Calculated properties

NiCp2 adsorbed on Ni/Si-terminated NiSi(111) precovered with 7.8 Ni per nm², surface cell area 1.54 nm² by RPBE//rev-vdW-DF2 (remark: the same calculation in rev-vdW-DF2 missed its lab check on clean surfaces; an adsorbate's ring lies on the surface, and has nearly left its metal) => adsorption energy E_ads (negative = bound) -1.05 eV
atomic N adsorbed on Si(111), with one OH on each top Si atom, adsorbate loading of 0.87 per nm² by r2SCAN+rVV10 (remark: not checked against measurements; a self-trapped state could be lower; the gap nearly closes, so it's sensitive to the cell and method; an idealized termination; a bond of the surface opens) => adsorption energy (negative if bound) -4.54 eV, E_ads (vs. ½ N₂) 0.25 eV
Sn(NMe2)4 adsorbed on θ-TaN(0001), with a full layer of NH in the places of the next N, coverage 1.12 per nm², intact by r2SCAN+rVV10 (remark: not checked against measurements; an idealized termination) => adsorption energy (negative if bound) -0.93 eV
SiH₃Cl* on Si-terminated C54-TiSi₂(111) with 3.7 preadsorbed N(CH₃)₂* per nm², surface cell area 1.36 nm² by rev-vdW-DF2 (remark: this method missed its lab check on clean surfaces; an adsorbed state may be short-lived; it may split as it lands) => adsorption energy E_ads (negative = bound) -0.30 eV
NH₃* on PF₃-precovered Rh(111), 3.0 PF₃ nm⁻², surface cell area 1.01 nm² by r2SCAN+rVV10//rev-vdW-DF2 (remark: the same calculation in rev-vdW-DF2 missed its lab check on clean surfaces; the slab's lower magnetic state isn't used) => adsorption energy E_ads (negative = bound) -1.39 eV, weakening of adsorption relative to the clean surface (positive if weaker) -0.13 eV
CH₃CH(CH₃)NCHCH₃ on the mixed cobalt/silicon-terminated CoSi₂ (110) surface by RPBE//rev-vdW-DF2 (remark: the same calculation in rev-vdW-DF2 missed its lab check) => adsorption energy E_ads (negative = bound) -0.44 eV, E_form (ref. CH₄(g), NH₃(g), H₂(g)) 4.79 eV
SiH₃N(CH₃)₂/CO-covered δ-Ni₂Si(100) (b < a < c, Ni-terminated, 5.7 CO/nm²), surface cell area 1.05 nm² by optB88-vdW//rev-vdW-DF2 (remark: the same calculation in rev-vdW-DF2 missed its lab check on clean surfaces; the layer rearranges into a higher form than its reference, and a lower one may exist; an adsorbed state may be short-lived; it may split as it lands) => adsorption energy E_ads (negative = bound) -1.58 eV, weakening of adsorption relative to the clean surface (positive if weaker) 0.57 eV
atomic Cl adsorbate on the Si termination of TaSi₂(101̄2) after preadsorption of CH₃O to a surface density of 7.9 per nm², surface cell area 1.53 nm² by r2SCAN+rVV10//rev-vdW-DF2 (remark: the same calculation in rev-vdW-DF2 missed its lab check on clean surfaces; the surface itself rearranges; the layer rearranges into a lower form than its reference; an adsorbed state may be short-lived; the layer has a lower arrangement that the search missed; the search may have missed a lower arrangement of the layer; may include a further rebuilding of the surface) => adsorption energy E_ads (negative = bound) -3.34 eV
Mo(C₆H₆)₂* on C₆H₆-precovered Mo(321), 1.2 C₆H₆ nm⁻², surface cell area 1.67 nm² by r2SCAN+rVV10//rev-vdW-DF2 (remark: the same calculation in rev-vdW-DF2 missed its lab check on clean surfaces; an adsorbate's ring lies on the surface, and has nearly left its metal) => adsorption energy E_ads (negative = bound) -5.03 eV, weakening of adsorption relative to the clean surface (positive if weaker) 0.83 eV
adsorbed Ru(EtCp)2 on an adsorbate-free Ti(0001) surface, associative (non-dissociative) adsorption at 0.84 nm⁻² by rev-vdW-DF2 (remark: the same calculation in r2SCAN+rVV10 missed its lab check; the program warned about an electronic state; partly dissociated, with a bond stretched by over 18%; at best metastable, as a reacted form is lower in r2SCAN+rVV10) => adsorption energy (negative if bound) -5.52 eV
Ti(OiPr)4 adsorbed on bare Si0.5Ge0.5(100), with buckled dimers (p(2×2)), coverage 0.41 per nm², intact by rev-vdW-DF2//r2SCAN+rVV10 (remark: the same calculation in r2SCAN+rVV10 missed its lab check; one random arrangement of the alloy) => adsorption energy (negative if bound) -2.21 eV
H₂O on the Al-terminated (100) surface of NiAl by RPBE//rev-vdW-DF2 (remark: the same calculation in rev-vdW-DF2 missed its lab check) => adsorption energy E_ads (negative = bound) -0.51 eV
AlH(CH₃)₂ on Al₃Ti(110) with Al termination and an F precoverage of 15.0 per nm², surface cell area 1.4 nm² by optB88-vdW//rev-vdW-DF2 (remark: the same calculation in rev-vdW-DF2 missed its lab check on clean surfaces; the surface itself rearranges; an adsorbed state may be short-lived; the layer has a lower arrangement that the search missed; may include a further rebuilding of the surface) => adsorption energy E_ads (negative = bound) -1.14 eV
WF₆ adsorbed on hydroxylated m-ZrO₂(001), 7.5 bridging OH nm⁻², associative (non-dissociative) adsorption at 0.93 nm⁻² by HSE06-D3//r2SCAN+rVV10 (remark: not checked against measurements; at best metastable, as a reacted form is lower in r2SCAN+rVV10) => adsorption energy (negative if bound) -1.55 eV
AlEt3 adsorbed on bare β-Si3N4(0001), associative (non-dissociative) adsorption at 0.67 nm⁻² by ωB97M-V//r2SCAN+rVV10 (remark: not checked against measurements; counts from the monomer, though the vapour can be largely dimers; the surface is metastable, as it has a lower form; at best metastable, as a reacted form is lower in r2SCAN+rVV10) => adsorption energy (negative if bound) -4.32 eV
SiH₂I₂ on the unhydroxylated, clean rutile TiO₂(110) slab, associative (non-dissociative) adsorption at 0.87 nm⁻² by r2SCAN+rVV10 in VASP (remark: not checked against measurements; depends on the slab's thickness; at best metastable, as a reacted form is lower in r2SCAN+rVV10) => adsorption energy (negative if bound) -0.89 eV
acetylacetone (enol) adsorbed on fluorinated α-Al2O3(1-102), with 8.2 terminal F and 8.2 bridging F per nm², associative (non-dissociative) adsorption at 0.82 nm⁻² by r2SCAN+rVV10 (remark: not checked against measurements; the surface is metastable, as it has a lower form; a bond of the surface opens) => adsorption energy (negative if bound) -2.72 eV
RuO₄ on Si-precovered (14.4 Si/nm²) Ru/Si-terminated CsCl-type RuSi(110), surface cell area 0.97 nm² by rev-vdW-DF2 (remark: this method missed its lab check on clean surfaces; the surface itself rearranges; the layer rearranges into a higher form than its reference, and a lower one may exist; it may split as it lands) => adsorption energy E_ads (negative = bound) -7.97 eV, weakening of adsorption relative to the clean surface (positive if weaker) -3.23 eV
CO₂ on the mixed aluminum/ruthenium-terminated RuAl (110) surface by RPBE//rev-vdW-DF2 (remark: the same calculation in rev-vdW-DF2 missed its lab check) => adsorption energy E_ads (negative = bound) 0.13 eV, E_form (ref. H₂O(g), CH₄(g), H₂(g)) 2.15 eV
InMe3 adsorbed on bare amorphous HfO2, coverage 0.84 per nm², intact by HSE06-D3//r2SCAN+rVV10 (remark: not checked against measurements; one small patch, and a learned potential made the glass; at best metastable, as a reacted form is lower in r2SCAN+rVV10) => adsorption energy (negative if bound) -1.87 eV
WF₆/α-quartz SiO₂(0001) (9.7 F nm⁻²), associative (non-dissociative) adsorption at 0.70 nm⁻² by HSE06-D3//r2SCAN+rVV10 (remark: not checked against measurements) => adsorption energy (negative if bound) -0.28 eV
H₂ adsorbed on Ru(0001) precovered with 1.9 Me-amd per nm², 1.59 nm² cell, Me-amd: N,N'-dimethylacetamidinate by RPBE//rev-vdW-DF2 (remark: the same calculation in rev-vdW-DF2 missed its lab check on clean surfaces) => adsorption energy E_ads (negative = bound) -0.13 eV
chd adsorbed on Ir(111) precovered with 3.1 acac per nm², 1.61 nm² cell, acac: acetylacetonate, chd: 1,3-cyclohexadiene by RPBE//rev-vdW-DF2 (remark: the same calculation in rev-vdW-DF2 missed its lab check on clean surfaces; the layer has a lower arrangement that the search missed; the search may have missed a lower arrangement of the layer) => adsorption energy E_ads (negative = bound) 0.37 eV
SiMe3(NMe2) adsorbed on AlN(0001), with three F for every four top Al atoms, associative (non-dissociative) adsorption at 1.00 nm⁻² by rev-vdW-DF2//r2SCAN+rVV10 (remark: not checked against measurements; the slab has an unscreened polarization field; a bond of the surface opens) => adsorption energy (negative if bound) -1.88 eV
H₂ on aluminum-terminated γ-TiAl(110) with a pre-existing iodine coverage of 7.3 atoms per nm², surface cell area 1.37 nm² by rev-vdW-DF2 (remark: this method missed its lab check on clean surfaces; the surface itself rearranges; the layer rearranges into a lower form than its reference; an adsorbed state may be short-lived; the search may have missed a lower arrangement of the layer; may include a further rebuilding of the surface) => adsorption energy E_ads (negative = bound) -0.05 eV, weakening of adsorption relative to the clean surface (positive if weaker) 0.00 eV
CH3 adsorbed on Si-terminated NbSi2(10-12) precovered with 7.8 CH3 per nm², surface cell area 1.53 nm² by rev-vdW-DF2 (remark: this method missed its lab check on clean surfaces; the surface itself rearranges; the layer rearranges into a higher form than its reference, and a lower one may exist; may include a further rebuilding of the surface) => adsorption energy E_ads (negative = bound) -1.67 eV, weakening of adsorption relative to the clean surface (positive if weaker) 0.88 eV
SiH2(NHtBu)2 adsorbed on bare bixbyite Y2O3(111), associative (non-dissociative) adsorption at 0.52 nm⁻² by HSE06-D3//r2SCAN+rVV10 (remark: not checked against measurements) => adsorption energy (negative if bound) -2.66 eV
WCl₅ adsorbed on the clean InP(110) surface, associative (non-dissociative) adsorption at 0.68 nm⁻² by RPBE-D3//r2SCAN+rVV10 (remark: the same calculation in r2SCAN+rVV10 missed its lab check) => adsorption energy (negative if bound) -1.76 eV
Al(CH3)2Cl adsorbed on Al/Ir-terminated IrAl(110) precovered with 15.6 Ir per nm², 1.02 nm² cell by optB88-vdW//rev-vdW-DF2 (remark: the same calculation in rev-vdW-DF2 missed its lab check on clean surfaces; a bond is so stretched that an adsorbate may be little more than its pieces; an adsorbed state may be short-lived; it may split as it lands) => adsorption energy E_ads (negative = bound) -2.40 eV, weakening of adsorption relative to the clean surface (positive if weaker) -0.54 eV
AlMe2(OiPr) adsorbed on hydroxylated wurtzite ZnO(0001), with 5.6 bridging OH per nm², associative (non-dissociative) adsorption at 0.92 nm⁻² by rev-vdW-DF2//r2SCAN+rVV10 (remark: not checked against measurements; the slab has an unscreened polarization field; counts from the monomer, though the vapour can be largely dimers; a bond of the surface opens) => adsorption energy (negative if bound) -2.49 eV
SiH₃Cl adsorbed on Co/Si-terminated CoSi(100) precovered with 3.2 Me-amd per nm², 1.56 nm² cell, Me-amd: N,N'-dimethylacetamidinate by rev-vdW-DF2 (remark: this method missed its lab check on clean surfaces; the surface itself rearranges; the layer rearranges into a higher form than its reference, and a lower one may exist; it may split as it lands; the layer has a lower arrangement that the search missed) => adsorption energy E_ads (negative = bound) -0.53 eV
dicobalt hexacarbonyl tert-butylacetylene adsorbed on GaN(0001), with NH2 on three in four of the top Ga atoms and NH3 on the rest, coverage 0.95 per nm², intact by ωB97M-V//r2SCAN+rVV10 (remark: not checked against measurements; the slab has an unscreened polarization field) => adsorption energy (negative if bound) -0.94 eV